First-principles data

gaseous AlCl(NiPr2) (name: chloro(diisopropylamido)aluminium) was studied in G0W0@ωB97X-D3(BJ)//ωB97X-D3(BJ) (remark: not checked against measurements), where its binding energy of occupied level 13 (counted from the highest, with levels of like energy grouped) equals 14.8 eV, its binding energy of occupied level 14 (counted from the highest, with levels of like energy grouped) equals 15.0 eV, its binding energy of occupied level 15 (counted from the highest, with levels of like energy grouped) equals 15.7 eV, its binding energy of occupied level 16 (counted from the highest, with levels of like energy grouped) equals 16.6 eV, its binding energy of occupied level 17 (counted from the highest, with levels of like energy grouped) equals 18.3 eV and its binding energy of occupied level 18 (counted from the highest, with levels of like energy grouped) equals 19.9 eV.
Within G0W0@ωB97X-D3(BJ)//ωB97X-D3(BJ), gaseous Nb(SH)3 (name: tris(sulfanyl)niobium) (remark: not checked against measurements) is found to have a binding energy of occupied level 13 (counted from the highest, with levels of like energy grouped) of 22.2 eV.
gaseous SiH2(NsBu2) (name: (di-sec-butylamido)dihydridosilicon) was studied in G0W0@ωB97X-D3(BJ)//ωB97X-D3(BJ) (remark: not checked against measurements), where its binding energy of occupied level 13 (counted from the highest, with levels of like energy grouped) equals 13.3 eV, its binding energy of occupied level 14 (counted from the highest, with levels of like energy grouped) equals 13.8 eV, its binding energy of occupied level 15 (counted from the highest, with levels of like energy grouped) equals 14.3 eV, its binding energy of occupied level 16 (counted from the highest, with levels of like energy grouped) equals 14.8 eV, its binding energy of occupied level 17 (counted from the highest, with levels of like energy grouped) equals 15.2 eV and its binding energy of occupied level 18 (counted from the highest, with levels of like energy grouped) equals 15.5 eV.
Within G0W0@ωB97X-D3(BJ)//ωB97X-D3(BJ), gaseous SiCl2(py) (name: dichloro(pyridine)silicon) is found to have a binding energy of occupied level 13 (counted from the highest, with levels of like energy grouped) of 16.7 eV, a binding energy of occupied level 14 (counted from the highest, with levels of like energy grouped) of 17.3 eV, a binding energy of occupied level 15 (counted from the highest, with levels of like energy grouped) of 17.5 eV and a binding energy of occupied level 16 (counted from the highest, with levels of like energy grouped) of 19.2 eV.
Within G0W0@ωB97X-D3(BJ)//ωB97X-D3(BJ), gaseous WF2Cl (name: chlorodifluorotungsten) (remark: not checked against measurements) is found to have a binding energy of occupied level 13 (counted from the highest, with levels of like energy grouped) of 36.4 eV.
gaseous RuCl2Br (name: bromodichlororuthenium) was studied in G0W0@ωB97X-D3(BJ)//ωB97X-D3(BJ) (remark: not checked against measurements), where its binding energy of occupied level 13 (counted from the highest, with levels of like energy grouped) equals 13.3 eV, its binding energy of occupied level 14 (counted from the highest, with levels of like energy grouped) equals 13.3 eV, its binding energy of occupied level 15 (counted from the highest, with levels of like energy grouped) equals 13.7 eV, its binding energy of occupied level 16 (counted from the highest, with levels of like energy grouped) equals 14.0 eV, its binding energy of occupied level 17 (counted from the highest, with levels of like energy grouped) equals 14.4 eV and its binding energy of occupied level 18 (counted from the highest, with levels of like energy grouped) equals 14.8 eV.
gaseous BCl(NMe2) (name: chloro(dimethylamido)boron) was studied in G0W0@ωB97X-D3(BJ)//ωB97X-D3(BJ) (remark: not checked against measurements), where its binding energy of occupied level 13 (counted from the highest, with levels of like energy grouped) equals 21.7 eV, its binding energy of occupied level 14 (counted from the highest, with levels of like energy grouped) equals 23.6 eV, its binding energy of occupied level 15 (counted from the highest, with levels of like energy grouped) equals 25.3 eV and its binding energy of occupied level 16 (counted from the highest, with levels of like energy grouped) equals 28.7 eV.
gaseous GeOI (name: iodooxogermanium) was studied in G0W0@ωB97X-D3(BJ)//ωB97X-D3(BJ) (remark: not checked against measurements), where its binding energy of occupied level 13 (counted from the highest, with levels of like energy grouped) equals 28.9 eV.
Within G0W0@ωB97X-D3(BJ)//ωB97X-D3(BJ), gaseous Rh(dmae)2 (name: bis(2-dimethylaminoethoxo)rhodium) (remark: not checked against measurements) is found to have a binding energy of occupied level 13 (counted from the highest, with levels of like energy grouped) of 12.6 eV, a binding energy of occupied level 14 (counted from the highest, with levels of like energy grouped) of 12.6 eV, a binding energy of occupied level 15 (counted from the highest, with levels of like energy grouped) of 12.8 eV, a binding energy of occupied level 16 (counted from the highest, with levels of like energy grouped) of 13.1 eV, a binding energy of occupied level 17 (counted from the highest, with levels of like energy grouped) of 13.2 eV and a binding energy of occupied level 18 (counted from the highest, with levels of like energy grouped) of 13.4 eV.
gaseous La(NEtMe)2(OH) (name: bis(ethylmethylamido)(hydroxo)lanthanum) was studied in G0W0@ωB97X-D3(BJ)//ωB97X-D3(BJ) (remark: not checked against measurements), where its binding energy of occupied level 13 (counted from the highest, with levels of like energy grouped) equals 15.5 eV, its binding energy of occupied level 14 (counted from the highest, with levels of like energy grouped) equals 18.6 eV, its binding energy of occupied level 15 (counted from the highest, with levels of like energy grouped) equals 20.9 eV, its binding energy of occupied level 16 (counted from the highest, with levels of like energy grouped) equals 23.5 eV, its binding energy of occupied level 17 (counted from the highest, with levels of like energy grouped) equals 24.3 eV and its binding energy of occupied level 18 (counted from the highest, with levels of like energy grouped) equals 24.8 eV.
Within G0W0@ωB97X-D3(BJ)//ωB97X-D3(BJ), gaseous BMe(NEt2) (name: (diethylamido)(methyl)boron) (remark: not checked against measurements) is found to have a binding energy of occupied level 13 (counted from the highest, with levels of like energy grouped) of 19.8 eV, a binding energy of occupied level 14 (counted from the highest, with levels of like energy grouped) of 21.0 eV, a binding energy of occupied level 15 (counted from the highest, with levels of like energy grouped) of 22.3 eV, a binding energy of occupied level 16 (counted from the highest, with levels of like energy grouped) of 23.4 eV, a binding energy of occupied level 17 (counted from the highest, with levels of like energy grouped) of 24.6 eV and a binding energy of occupied level 18 (counted from the highest, with levels of like energy grouped) of 28.1 eV.
gaseous HfCp(NMe2)3 (name: (cyclopentadienyl)tris(dimethylamido)hafnium) was studied in G0W0@ωB97X-D3(BJ)//ωB97X-D3(BJ) (remark: not checked against measurements), where its binding energy of occupied level 13 (counted from the highest, with levels of like energy grouped) equals 15.3 eV, its binding energy of occupied level 14 (counted from the highest, with levels of like energy grouped) equals 15.6 eV, its binding energy of occupied level 15 (counted from the highest, with levels of like energy grouped) equals 17.5 eV, its binding energy of occupied level 16 (counted from the highest, with levels of like energy grouped) equals 18.0 eV, its binding energy of occupied level 17 (counted from the highest, with levels of like energy grouped) equals 19.5 eV and its binding energy of occupied level 18 (counted from the highest, with levels of like energy grouped) equals 22.4 eV.
gaseous Se(NMe2) (name: (dimethylamido)selenium) was studied in G0W0@ωB97X-D3(BJ)//ωB97X-D3(BJ) (remark: not checked against measurements), where its binding energy of occupied level 13 (counted from the highest, with levels of like energy grouped) equals 19.1 eV, its binding energy of occupied level 14 (counted from the highest, with levels of like energy grouped) equals 19.6 eV, its binding energy of occupied level 15 (counted from the highest, with levels of like energy grouped) equals 22.4 eV, its binding energy of occupied level 16 (counted from the highest, with levels of like energy grouped) equals 23.6 eV and its binding energy of occupied level 17 (counted from the highest, with levels of like energy grouped) equals 28.8 eV.
gaseous Ru(chd)(CO)3 (name: tricarbonyl(1,3-cyclohexadiene)ruthenium) was studied in G0W0@ωB97X-D3(BJ)//ωB97X-D3(BJ) (remark: not checked against measurements), where its binding energy of occupied level 13 (counted from the highest, with levels of like energy grouped) equals 15.7 eV, its binding energy of occupied level 14 (counted from the highest, with levels of like energy grouped) equals 15.9 eV, its binding energy of occupied level 15 (counted from the highest, with levels of like energy grouped) equals 16.7 eV, its binding energy of occupied level 16 (counted from the highest, with levels of like energy grouped) equals 17.4 eV, its binding energy of occupied level 17 (counted from the highest, with levels of like energy grouped) equals 18.7 eV and its binding energy of occupied level 18 (counted from the highest, with levels of like energy grouped) equals 19.9 eV.
gaseous GeCl3(NEt2) (name: trichloro(diethylamino)germane) was studied in G0W0@ωB97X-D3(BJ)//ωB97X-D3(BJ), where its binding energy of occupied level 13 (counted from the highest, with levels of like energy grouped) equals 16.5 eV, its binding energy of occupied level 14 (counted from the highest, with levels of like energy grouped) equals 16.6 eV, its binding energy of occupied level 15 (counted from the highest, with levels of like energy grouped) equals 18.1 eV and its binding energy of occupied level 16 (counted from the highest, with levels of like energy grouped) equals 19.6 eV.
Within G0W0@ωB97X-D3(BJ)//ωB97X-D3(BJ), gaseous AsOCl2 (name: dichlorooxoarsenic) (remark: not checked against measurements) is found to have a binding energy of occupied level 13 (counted from the highest, with levels of like energy grouped) of 14.5 eV, a binding energy of occupied level 14 (counted from the highest, with levels of like energy grouped) of 15.1 eV, a binding energy of occupied level 15 (counted from the highest, with levels of like energy grouped) of 15.2 eV, a binding energy of occupied level 16 (counted from the highest, with levels of like energy grouped) of 15.5 eV, a binding energy of occupied level 17 (counted from the highest, with levels of like energy grouped) of 19.2 eV and a binding energy of occupied level 18 (counted from the highest, with levels of like energy grouped) of 19.8 eV.
Within G0W0@ωB97X-D3(BJ)//ωB97X-D3(BJ), gaseous W(C2H4)(CO)4 (name: tetracarbonyl(ethylene)tungsten) (remark: not checked against measurements) is found to have a binding energy of occupied level 13 (counted from the highest, with levels of like energy grouped) of 16.3 eV, a binding energy of occupied level 14 (counted from the highest, with levels of like energy grouped) of 16.6 eV, a binding energy of occupied level 15 (counted from the highest, with levels of like energy grouped) of 18.3 eV, a binding energy of occupied level 16 (counted from the highest, with levels of like energy grouped) of 18.7 eV, a binding energy of occupied level 17 (counted from the highest, with levels of like energy grouped) of 19.1 eV and a binding energy of occupied level 18 (counted from the highest, with levels of like energy grouped) of 20.1 eV.
gaseous LaCl3(OMe2) (name: trichloro(dimethyl ether)lanthanum) was studied in G0W0@ωB97X-D3(BJ)//ωB97X-D3(BJ) (remark: not checked against measurements), where its binding energy of occupied level 13 (counted from the highest, with levels of like energy grouped) equals 25.2 eV, its binding energy of occupied level 14 (counted from the highest, with levels of like energy grouped) equals 26.6 eV, its binding energy of occupied level 15 (counted from the highest, with levels of like energy grouped) equals 26.9 eV and its binding energy of occupied level 16 (counted from the highest, with levels of like energy grouped) equals 34.0 eV.
gaseous TaCl3(OiPr) (name: trichloro(isopropoxo)tantalum) was studied in G0W0@ωB97X-D3(BJ)//ωB97X-D3(BJ) (remark: not checked against measurements), where its binding energy of occupied level 13 (counted from the highest, with levels of like energy grouped) equals 14.5 eV, its binding energy of occupied level 14 (counted from the highest, with levels of like energy grouped) equals 14.5 eV, its binding energy of occupied level 15 (counted from the highest, with levels of like energy grouped) equals 15.7 eV, its binding energy of occupied level 16 (counted from the highest, with levels of like energy grouped) equals 16.4 eV, its binding energy of occupied level 17 (counted from the highest, with levels of like energy grouped) equals 17.2 eV and its binding energy of occupied level 18 (counted from the highest, with levels of like energy grouped) equals 20.2 eV.
Within G0W0@ωB97X-D3(BJ)//ωB97X-D3(BJ), gaseous RhCl2(NH2) (name: amidodichlororhodium) (remark: not checked against measurements; a ground state's spin is unsure) is found to have a binding energy of occupied level 13 (counted from the highest, with levels of like energy grouped) of 24.5 eV and a binding energy of occupied level 14 (counted from the highest, with levels of like energy grouped) of 28.1 eV.
gaseous AuMe(PF3) (name: methyl(trifluorophosphine)gold) was studied in G0W0@ωB97X-D3(BJ)//ωB97X-D3(BJ) (remark: not checked against measurements), where its binding energy of occupied level 13 (counted from the highest, with levels of like energy grouped) equals 39.2 eV and its binding energy of occupied level 14 (counted from the highest, with levels of like energy grouped) equals 40.6 eV.
Within G0W0@ωB97X-D3(BJ)//ωB97X-D3(BJ), gaseous WCl5(OH2) (name: aquapentachlorotungsten) (remark: not checked against measurements) is found to have a binding energy of occupied level 13 (counted from the highest, with levels of like energy grouped) of 13.8 eV, a binding energy of occupied level 14 (counted from the highest, with levels of like energy grouped) of 14.2 eV, a binding energy of occupied level 15 (counted from the highest, with levels of like energy grouped) of 14.9 eV, a binding energy of occupied level 16 (counted from the highest, with levels of like energy grouped) of 15.7 eV, a binding energy of occupied level 17 (counted from the highest, with levels of like energy grouped) of 17.8 eV and a binding energy of occupied level 18 (counted from the highest, with levels of like energy grouped) of 21.2 eV.
Within G0W0@ωB97X-D3(BJ)//ωB97X-D3(BJ), gaseous Hf(OtBu)3 (name: tris(tert-butoxo)hafnium) (remark: not checked against measurements) is found to have a binding energy of occupied level 13 (counted from the highest, with levels of like energy grouped) of 18.4 eV, a binding energy of occupied level 14 (counted from the highest, with levels of like energy grouped) of 22.3 eV, a binding energy of occupied level 15 (counted from the highest, with levels of like energy grouped) of 24.5 eV, a binding energy of occupied level 16 (counted from the highest, with levels of like energy grouped) of 29.7 eV and a binding energy of occupied level 17 (counted from the highest, with levels of like energy grouped) of 39.1 eV.
gaseous CCl3O (name: trichloromethoxy radical) was studied in G0W0@ωB97X-D3(BJ)//ωB97X-D3(BJ) (remark: not checked against measurements), where its binding energy of occupied level 13 (counted from the highest, with levels of like energy grouped) equals 17.0 eV, its binding energy of occupied level 14 (counted from the highest, with levels of like energy grouped) equals 17.2 eV, its binding energy of occupied level 15 (counted from the highest, with levels of like energy grouped) equals 17.5 eV, its binding energy of occupied level 16 (counted from the highest, with levels of like energy grouped) equals 17.5 eV, its binding energy of occupied level 17 (counted from the highest, with levels of like energy grouped) equals 18.0 eV and its binding energy of occupied level 18 (counted from the highest, with levels of like energy grouped) equals 20.4 eV.